First-principles data

Calculations on the β-strontium cyanamide (101̄0) surface (6.8 Å thick layer) with HISS yield a computed band gap of 3.28 eV.
With PBEsol, we obtain for the CoMn (101̄0) surface (space group P3̄m1) (10.6 Å thick layer) (remark: doubtful) a computed band gap of 0.00 eV.
Calculations on the (100) surface of Ru4Rh5 (space group I4/mmm) (8.0 Å film) with PBEsol yield a computed band gap of 0.00 eV.
With AM05, we obtain for O₈PbSrZr₃ (space group Cm) a computed band gap of 3.50 eV.
Calculations on the Ba₂O (100) surface (space group P4/nmm) (12.6 Å thick layer) with AM05 yield a computed band gap of 0.00 eV.
With HSE06, we obtain for a (001) film of Ti2MoGe2Si4 (about 13 Å thick (on the ordered crystal's own axes), with Pt for the outermost Si) a computed band gap of 0.00 eV.
Calculations on Mg2AgAlS4 (space group I-42m) with HSE12s yield a computed band gap of 3.63 eV.
Calculations on the Au₃Pd₄Sn₂ (001) surface (space group C2/m) (8.4 Å thick layer) with HSE06 yield a computed band gap of 0.00 eV.
Calculations on Au₃Bi₂Sn (space group Fmmm) with HISS yield a computed band gap of 0.00 eV.
Calculations on the Co₄Pt₃ (100) surface (space group I4/mmm) (6.6 Å thick layer) with r²SCAN yield a computed band gap of 0.00 eV.
Calculations on MgNd₂O₆Ti (space group P2₁/c) with r²SCAN yield a computed band gap of 2.02 eV.
Calculations on AuHfNb (space group P4/nmm) with MS0 yield a computed band gap of 0.00 eV.
With HSE06, we obtain for CoO₆PbRu (space group P312) a computed band gap of 0.00 eV.
Calculations on Bi₂InSe₄ (space group Pbam) with HSE06 yield a computed band gap of 0.00 eV.
Calculations on the CrNi₄ (001) surface (space group I4/m) (5.2 Å thick layer) with PBEsol+DMFT yield a computed band gap of 0.00 eV.
Calculations on KTlCdSnTe4 (space group I222) with HSEsol yield a computed band gap of 1.69 eV.
With MS-B86bl, we obtain for CaF₄H₂ (space group Fddd) a computed band gap of 8.62 eV.
With HSE06+D3, we obtain for AlGa₃Te₁₀ (space group P1) a computed band gap of 0.97 eV.
Calculations on the BrI₂Li₃ (010) surface (space group Imm2) (13.1 Å thick layer) with HSE12s yield a computed band gap of 5.38 eV.
Calculations on Ba2SrCaS4 (space group P2/m) with HSE06 yield a computed band gap of 3.12 eV.
With r2SCAN+rVV10, we obtain for the (110) surface of HfTiCu (space group P4/nmm) (6.5 Å film) a computed band gap of 0.00 eV.
With HISS, we obtain for HfTa5W6 (space group Immm) a computed band gap of 0.00 eV.
With WC, we obtain for AlCrLa₆O₂ (space group Fm3̄m) a computed band gap of 0.00 eV.
With vdW-DF3-opt2, we obtain for BN₂Sc (space group P3m1) a computed band gap of 2.01 eV.
With vdW-DF-C09, we obtain for the CdPb₂Se₃ (101̄0) surface (space group P3̄m1) (3.6 Å thick layer) a computed band gap of 0.55 eV.
Calculations on Al₂Mo₃Ti₃ (space group R32) with TM yield a computed band gap of 0.00 eV.
With r²SCAN, we obtain for the (110) surface of Sr4Cu2Al3 (space group C2/m) (15.5 Å film) a computed band gap of 0.00 eV.
Calculations on the AuLaS₂ (101̄0) surface (space group R3̄m) (7.7 Å thick layer) with N12-SX yield a computed band gap of 0.62 eV.
With HSE06, we obtain for Al₂Co₃Cu (space group P4mm) a computed band gap of 0.00 eV.
Calculations on PbSiO3 (space group Pm-3m) with HSE06 yield a computed band gap of 2.82 eV.
Calculations on the (100) surface of LaRhSn3 (space group I4mm) (9.5 Å film) with HISS+SOC yield a computed band gap of 0.00 eV.
With HSEsol, we obtain for the Al₂AuCa (001) surface (space group Cmcm) (10.5 Å thick layer) a computed band gap of 0.00 eV.